Task: estimate the GGA-PBEsol result for rhombohedral Al₃CdLa₂ [R3̄m, no. 166].
Answer: magnetic moment per atom 0.00 μ_B/atom

Task: estimate the r²SCAN result for monoclinic CaO₆Re₂ [P2₁/c, no. 14].
Answer: magnetic moment per atom 0.00 μ_B/atom

Q: What does r²SCAN give for cubic GeLiMg₂ [Fm3̄m, no. 225]?
A: The magnetic moment per atom is 0.00 μ_B/atom.

Q: What does rev-vdW-DF2 give for cubic Br₆Rb₂Se [Fm3̄m, no. 225]?
A: The magnetic moment per atom is 0.00 μ_B/atom.

In the lab, Mn0.5Cr0.5O2 (alloy, orthorhombically distorted rutile, CaCl2 type, Pnnm) shows a saturation moment per atom of 0.107 μB.
Task: estimate the PBE+U result for monoclinic CrMnO₄ [P2₁/c, no. 14].
Answer: magnetic moment per atom 0.83 μ_B/atom

Task: estimate the r2SCAN+U result for tetragonal Ba₃O₅V [P4/mmm, no. 123].
Answer: magnetic moment per atom 0.00 μ_B/atom

Q: What does r2SCANh give for Ag2TeS3 [Cc]?
A: The magnetic moment per atom is 0.00 μ_B/atom.

Task: estimate the r²SCAN result for Fe2CrVO6 [R-3].
Answer: magnetic moment per atom 0.50 μ_B/atom